compound, space group, case, functional, remark, result, measured
monoclinic Co6Fe, C2/m, -, r²SCAN+DMFT at 600 K with a fixed double counting, -, "magnetic ions' share of the states at the poorer edge of the gap by DMFT, taken as 0 if there is no gap or a wide band sets it 0.00 %; mean lasting moment of the Fe atoms by DMFT 2.24 μB", -
orthorhombic Co13Ni3, Amm2, -, DFT-r2SCAN, -, density 9.20 g/cm³; energy above competing phases 25 meV/atom; cohesive energy 4.70 eV/atom; states at Fermi level 0.73 per eV per atom, -
rhombohedral Cd3Cu2P10(10-11) surface, R3m, -, DFT-r2SCAN, may be polar, surface energy 0.70 J/m2, -
BaIr2In3, Cmcm, (310) surface, r²SCAN+rVV10, -, work function 3.69 eV, -
rhombohedral GeMn3O6, R3, -, DFT-HSE06, -, calculated least direct gap 2.47 eV, -
tetragonal Cd4S2SeTe, I-4, -, r²SCAN+rVV10, -, shear modulus 15 GPa; Young's modulus 41 GPa, -
rocksalt lutetium monotelluride, -, -, DFT-r2SCAN, -, magnetic moment 0.00 μB/atom, -
LiSrSb, Pnma, -, r²SCAN+rVV10, -, bulk modulus 37 GPa, -
MnNi7, P4/mmm, -, DFT-r2SCAN, -, formation energy -0.09 eV/atom, -
monoclinic HO5RbSi2, C2/m, -, DFT-HSE06, -, calculated least direct gap 6.55 eV, -
KAgSe, P4/nmm, -, AFQMC on cohesion (against r²SCAN+rVV10), -, correction by AFQMC to the cohesive energy -0.18 eV per atom, -
orthorhombic Cu2KS3(010) surface, Cmcm, -, DFT-r2SCAN, -, surface energy 0.25 J/m2, -
trigonal Cd5SeTe4, P3m1, -, r²SCAN+rVV10, -, volume 33.3 Å³/atom, -
tetragonal pentaniobium trisilicide, I4/mcm, -, DFT-r2SCAN, -, formation energy -0.74 eV/atom, formation enthalpy -451.87 kJ/mol (298 K)
Li3Cu13, Im-3m, -, DFT-r2SCAN, -, mass that the first step takes up as S 5.7 %, -
B20 GeRu, -, -, DFT-r2SCAN, -, density 10.09 g/cm³; energy above competing phases 7 meV/atom; cohesive energy 5.35 eV/atom, -